First-principles data

- cubic MoK3F6 in No. 225: HSE06 ion-clamped dielectric constant 1.98, refractive index 1.41, linear birefringence 0.000, reflectivity below the band gap 0.029, α_e 10.8 Å³ per formula unit
- Ni7PdSi8 in P-1, at 600 K: r2SCAN median phonon mean free path for heat conduction 22 nm, median group velocity of heat-carrying phonons 3.8 km s⁻¹, median relaxation time of heat-carrying phonons 5.2 ps
- orthorhombic GaFeMnO4 in No. 74: r2SCAN+U and HSE06 band center of the strongest IR absorption 311 cm-1, intensity of the strongest IR band 1075 km/mol, total infrared intensity 5036 km/mol, frequency of the highest polar LO mode 649 cm-1
- tetragonal SnCrAlO6 in No. 102, 300 K: r2SCAN+U phonon thermal conductivity in the a direction inside one 100 nm grain 6.7 W/mK, b-axis lattice thermal conductivity of a single 100 nm grain 6.7 W/mK, κ_L along c in a single 100 nm grain 5.9 W/mK
- chalcopyrite AlInAs2, 300 K: r2SCAN+rVV10 κ_L,a 20 W/mK, LTC along the b-axis 20 W/mK, c-axis lattice thermal conductivity 18 W/mK
- Zn2AlO2N in Cmc21: r2SCAN isochoric specific heat capacity (298 K) 0.537 J/g·K
- monoclinic BAsO3 in No. 14: r2SCAN+rVV10 B-projected mean phonon frequency 892 cm-1, As-projected mean phonon frequency 232 cm-1, O-projected mean phonon frequency 503 cm-1
- monoclinic ErCl3 in No. 12: r2SCAN+rVV10 rms vibrational amplitude of erbium along a single axis at T = 298 K 0.157 Å, rms vibrational amplitude of chlorine along a single axis at T = 298 K 0.180 Å
- BaCuSn2 in Cmcm: r2SCAN relative increase in electrical resistivity with temperature at room temperature 0.34 % per K, specific electrical resistance at 77 K 6.8 micro-ohm cm, ρ_wire (8 nm, 300 K, best of three axes) 42 micro-ohm cm, 300 K current-weighted mean free path of conduction electrons 6.9 nm, Drude lifetime τ_D at room temperature 8.7 fs, electronic heat conductivity λ_e at room temperature by the Wiedemann–Franz–Lorenz law 23 W/mK
- orthorhombic V2O3F in No. 63, 300 K: r2SCAN+U ω at 50% κ_ph accumulation 102 cm-1, ω at 90% κ_ph accumulation 274 cm-1
- cubic Pt2La2O7 in No. 227, positive charge carriers (holes): HSE06 with spin–orbit coupling (remark: The holes are so heavy that they may hop rather than move in bands, which the calculation assumes) Seebeck coefficient at 900 K and a carrier concentration of 1e+18 cm⁻³ 875 μV/K, Seebeck coefficient at 900 K and a carrier concentration of 1e+19 cm⁻³ 676 μV/K, Seebeck coefficient at 900 K and a carrier concentration of 1e+20 cm⁻³ 478 μV/K, Seebeck coefficient at 900 K and a carrier concentration of 1e+21 cm⁻³ 278 μV/K
- tetragonal ZrHf3O8 in No. 121: HSE06 ion-clamped dielectric constant 4.45, refractive index 2.11, linear birefringence 0.095, reflectivity below the band gap 0.127, α_e 17.1 Å³ per formula unit
- In2Ga4O9 in P-3c1, at 300 K: r2SCAN ω at 50% κ_ph accumulation 71 cm-1, ω at 90% κ_ph accumulation 164 cm-1
- orthorhombic ZrScCuSe4 in No. 74: r2SCAN √⟨u_a²⟩ of Cu at 298 K 0.109 Å, rms displacement of Cu along the b axis at 298 K 0.117 Å, root mean square atomic displacement (Cu, ∥ c, 298 K) 0.111 Å, √⟨u_a²⟩ of Sc at 298 K 0.100 Å, rms displacement of Sc along the b axis at 298 K 0.094 Å, root mean square atomic displacement (Sc, ∥ c, 298 K) 0.096 Å
- tetragonal InBa2O3Cl in No. 129, electron transport: HSE06 with spin–orbit coupling Seebeck coefficient at room temperature and a carrier concentration of 1e+18 cm⁻³ -371 μV/K, Seebeck coefficient at room temperature and a carrier concentration of 1e+19 cm⁻³ -184 μV/K, Seebeck coefficient at room temperature and a carrier concentration of 1e+20 cm⁻³ -57 μV/K
- tetragonal WMnZnO6 in No. 102: r2SCAN+U rms vibrational amplitude of zinc along a single axis at T = 0 K 0.042 Å, rms vibrational amplitude of manganese along a single axis at T = 0 K 0.034 Å, rms vibrational amplitude of tungsten along a single axis at T = 0 K 0.026 Å, rms vibrational amplitude of oxygen along a single axis at T = 0 K 0.053 Å